LiPdIn4 (I4/mcm) by r2SCAN+rVV10 -> mass density 7.61 g cm⁻³, cohesive energy 3.13 eV per atom, density of states at the Fermi level 0.322 per eV per atom
tetragonal ZrZn2Sn (P4/mmm) by DFT-r2SCAN -> mass density 7.80 g cm⁻³, energy relative to competing phases -6 meV/atom, cohesive energy 3.30 eV per atom, density of states at the Fermi level 0.26 per eV per atom
Sr2MgGa3 (Cm) by DFT-HSE06 -> mass density 4.42 g cm⁻³, energy relative to competing phases 30 meV/atom
rhombohedral Ba4As2I (R-3m) by r2SCAN+rVV10 -> mass density 4.24 g cm⁻³, energy relative to competing phases 41 meV/atom, cohesive energy 3.81 eV per atom, density of states at the Fermi level 0.24 per eV per atom
tetragonal Pd5Se4 (I4/m) by DFT-r2SCAN -> mass density 8.39 g cm⁻³, energy relative to competing phases 100 meV/atom, cohesive energy 3.66 eV per atom, density of states at the Fermi level 0.54 per eV per atom
trigonal Na3Sr9Rh2 (P-3m1) by DFT-r2SCAN -> mass density 2.78 g cm⁻³, energy relative to competing phases 5 meV/atom, cohesive energy 2.28 eV per atom, density of states at the Fermi level 0.63 per eV per atom
LiZn2GaSe4 (I-42m) by r2SCAN+rVV10 -> mass density 4.80 g cm⁻³, cohesive energy 3.27 eV per atom
cubic Ta3W13 (Pm-3m) by DFT-r2SCAN -> mass density 18.79 g cm⁻³, energy relative to competing phases 6 meV/atom, cohesive energy 8.04 eV per atom, density of states at the Fermi level 0.33 per eV per atom
monoclinic AgTeO3 (P2_1/m) by r2SCAN+rVV10 -> mass density 6.95 g cm⁻³, energy relative to competing phases -2 meV/atom, cohesive energy 3.70 eV per atom
Y15MnO16(O2)8 (Cm) by DFT-r2SCAN -> mass density 5.18 g cm⁻³, energy relative to competing phases 57 meV/atom, cohesive energy 6.36 eV per atom
rhombohedral Li3ZnGa6 (R-3m) by r2SCAN+rVV10 -> mass density 4.90 g cm⁻³, cohesive energy 2.72 eV per atom, density of states at the Fermi level 0.031 per eV per atom
monoclinic ZnCo7B16O32 (C2) by r2SCAN+U -> mass density 4.37 g cm⁻³, energy relative to competing phases 48 meV/atom